Q: What does r2SCAN meta-GGA give for C<sub>2</sub>Ti<sub>3</sub> MXene (No. 194)?
A: The nearest neighbours (Ti–C) is 2.06 Å.

Q: What does r2SCAN meta-GGA give for B2 ErZn (Pm-3m)?
A: The nearest neighbours (Er–Zn) is 3.04 Å.

Task: estimate the r2SCAN+U result for monoclinic Ac<sub>2</sub>CoO<sub>6</sub>Pb (No. 14).
Answer: nearest neighbours (Co–O) 2.11 Å, nearest neighbours (Pb–O) 2.18 Å and nearest neighbours (Ac–O) 2.50 Å

Q: What does r2SCAN meta-GGA give for orthorhombic GeLi<sub>5</sub>Pd<sub>6</sub> (No. 65)?
A: The nearest neighbours (Li–Pd) is 2.54 Å and the nearest neighbours (Pd–Ge) is 2.55 Å.

Task: estimate the r2SCAN meta-GGA result for orthorhombic Cs<sub>2</sub>N<sub>2</sub>O<sub>5</sub> (No. 46).
Answer: nearest neighbours (N–O) 1.25 Å and nearest neighbours (Cs–O) 3.07 Å

Task: estimate the r2SCAN+rVV10 result for monoclinic AsCd<sub>2</sub>Cl<sub>2</sub> (No. 14).
Answer: nearest neighbours (As–As) 2.40 Å, nearest neighbours (Cd–Cl) 2.48 Å and nearest neighbours (Cd–As) 2.54 Å

Task: estimate the r2SCAN meta-GGA result for orthorhombic CuLa<sub>4</sub>Pt<sub>3</sub> (No. 25).
Answer: nearest neighbours (Pt–Cu) 2.83 Å and nearest neighbours (La–Pt) 3.00 Å

Q: What does r2SCAN meta-GGA give for tetragonal La<sub>2</sub>Ni<sub>4</sub>PdSb<sub>3</sub> (No. 115)?
A: The nearest neighbours (Ni–Sb) is 2.49 Å, the nearest neighbours (Ni–Pd) is 2.54 Å and the nearest neighbours (La–Ni) is 3.33 Å.

Q: What does r2SCAN meta-GGA give for AcGeBO5 (P3121)?
A: The nearest neighbours (B–O) is 1.47 Å, the nearest neighbours (Ge–O) is 1.72 Å and the nearest neighbours (Ac–O) is 2.47 Å.

Q: What does r2SCAN meta-GGA give for hexagonal Mg<sub>2</sub>Zn (No. 180)?
A: The nearest neighbours (Zn–Zn) is 2.69 Å and the nearest neighbours (Mg–Zn) is 2.80 Å.

Task: estimate the r2SCAN+rVV10 result for cubic Rb<sub>2</sub>LiCmCl<sub>6</sub> (No. 225).
Answer: nearest neighbours (Li–Cl) 2.51 Å, nearest neighbours (Cm–Cl) 2.67 Å and nearest neighbours (Rb–Cl) 3.67 Å

Task: estimate the r2SCAN+U+rVV10 result for monoclinic Cl<sub>6</sub>MnPu (No. 12).
Answer: nearest neighbours (Mn–Cl) 2.51 Å and nearest neighbours (Pu–Cl) 2.58 Å